Simulation summary

Formula; System; Functional; Remark; pre-reactive complex energy relative to the separated reactants (free molecule and empty glass) [eV]
hydrogenated amorphous silicon carbonitride (SiCN:H) with 39% H (modelled as Si36N22C28H54); reaction Si-C + H2O → Si-OH + H-C of one molecule with one Si-C bond, at one 1.9 Å bond picked as typical, with the attacked Si bonded to 1 N and 3 C, and the leaving C to 1 H and 3 Si at angles of 104°, 110° and 121° to the bond; rev-vdW-DF2 on r2SCAN+rVV10 geometries; "not checked against measurements; the glass is a bond-switching model"; 0.08
a-SiO2; reaction Si-O + NH3 → Si-NH2 + H-O of one molecule with one Si-O bond, one representative site, d(Si–O) = 1.61 Å, ∠Si–O–Si = 158°, attacked Si bound to 4 O, leaving O to 2 Si; r2SCAN+rVV10; "not checked against measurements; a learned potential made the glass; other bonds change too"; -0.64
porous organosilicate glass (SiCOH) with two methyl groups to three Si (modelled as Si27C18O45H54); reaction Si-O + HBr → Si-Br + H-O of one molecule with one Si-O bond, at one 1.62 Å bond picked as typical, with the attacked Si bonded to 4 O, and the leaving O to 2 Si at an angle of 141° to the bond; r2SCAN on r2SCAN+rVV10 geometries; "not checked against measurements; the glass is a bond-switching model"; -0.17
BPSG oxide with atomic ratios B/Si = 3/14 and P/Si = 2/14 (simulation cell Si28B6P4O75); reaction P=O + H2O → P(OH)-OH of one molecule with one P=O bond, at a 1.45 Å bond chosen as representative, where the P under attack has four O neighbors at 1.45, 1.56, 1.57 and 1.61 Å and the O of the double bond is bonded to 1 P; PBE0-D3(BJ) on r2SCAN+rVV10 geometries; "not checked against measurements; the glass is a bond-switching model"; -0.59
P-doped amorphous SiO2 (PSG) with eight Si atoms for every P atom (simulation cell Si32P4O74); reaction Si-O + HCl → Si-Cl + H-O of one molecule with one Si-O bond, one representative site, d(Si–O) = 1.63 Å, ∠Si–O–Si = 156°, attacked Si bound to 4 O, leaving O to 2 Si; PBE0-D3(BJ) on r2SCAN+rVV10 geometries; "not checked against measurements; the glass is a bond-switching model"; -0.45
hydrogenated amorphous SiC with 42 atomic percent hydrogen (simulated as Si40C44H60); reaction Si-H + H2O → Si-OH + H2 of one molecule with one Si-H bond, attack at a single representative 1.48 Å bond, on a four-coordinate Si with H at 1.48 Å and C at 1.92, 1.93 and 2.03 Å, departing H bound to 1 Si; rev-vdW-DF2 on r2SCAN+rVV10 geometries; "not checked against measurements; the glass is a bond-switching model"; -0.08
amorphous SiBCN with 8 at.% H (Si28B24N54C8H10 model); reaction Si-N + HF → Si-F + H-N of one molecule with one Si-N bond, at a typical 1.78 Å bond making Si–N–Si angles of 111° and 122°, target Si bonded to 4 N, leaving N to 3 Si; r2SCAN on r2SCAN+rVV10 geometries; "not checked against measurements; the glass is a bond-switching model; this glass's gap and easiest reactions may be those of defects"; -0.34
Si30C10O55H30 model of organosilicate glass (SiCOH) with a methyl-to-silicon ratio of 1:3; reaction Si-CH3 + NH3 → Si-NH2 + CH4 of one molecule with one Si-CH3 bond, site selected as typical, Si–C distance 1.83 Å, first shell of 3 O and 1 C for the attacked Si, 3 H and 1 Si for the leaving C, Si–C–neighbor angles 110°, 111°, 111°; r2SCAN on r2SCAN+rVV10 geometries; "not checked against measurements; the glass is a bond-switching model"; -0.22